DFT results

AMSET without the carriers' screening of phonons (r2SCAN's bands fitted to HSE06's, with spin-orbit coupling) gives CdI (space group P63/mmc) (temperature: 600, bands: hse06, carriers: holes, doping: 19) a Seebeck coefficient with 10¹⁹ holes per cm³ at 600 K by AMSET of 410 μV/K, a peak power factor with holes at 600 K by AMSET of 3.6 μW/(cm K²), a peak power factor with holes at 600 K by AMSET along the best axis of 8.3 μW/(cm K²), a ratio of the best axis's peak power factor with holes at 600 K by AMSET to the worst axis's at that doping of 6.1 and a peak figure of merit with holes at 600 K for an assumed lattice of 0.19.
r2SCAN, quasi-harmonic to first order predicts that RhTiSbO6 (space group P42nm) has a mean linear thermal expansion at 300 K by r2SCAN of 3.8 10⁻⁶/K, a mean linear thermal expansion from 300 to 1000 K by r2SCAN of 5.2 10⁻⁶/K, a mean Grüneisen parameter at 300 K by r2SCAN of 0.92 and a thermal pressure coefficient at 300 K by r2SCAN of 2.51 MPa/K.
DFT (r2SCAN) gives NaAg2 (space group Fd-3m) a bulk modulus of 54 GPa.
AMSET without the carriers' screening of phonons (r2SCAN's bands fitted to HSE06's, with spin-orbit coupling) gives paracostibite CoSbS (temperature: 900, bands: hse06, carriers: electrons, doping: 19) a mobility of electrons at 900 K by AMSET of 10 cm²/(V s), a mobility of electrons at 900 K by AMSET along the second-best axis of 8 cm²/(V s), a share of polar phonons in the pure crystal's scattering of electrons at 900 K of 85 %, a rate at which polar phonons scatter electrons in the pure crystal at 900 K of 81.7 per ps, a mobility with 10¹⁹ electrons per cm³ at 900 K by AMSET of 9 cm²/(V s) and a conductivity with 10¹⁹ electrons per cm³ at 900 K by AMSET of 15 S/cm.